Simulation summary

Formula	System	Method	Remark	Harmonic vibrational frequency (intensity-weighted average) [1/cm]
amorphous SiO2 with 4.1 OH per nm²	band of the rock of SiH3 bonded to O (2 modes per cell) at the reacting site after the step O-H* + SiH3(NiPr2) → O-SiH3* + HNiPr2, 1.5 nm² cell	r²SCAN+rVV10	such values missed their lab check in r2SCAN+rVV10; one small patch, and a learned potential made the glass; the product may have lower forms; less sure, as it couples to atoms that were held	743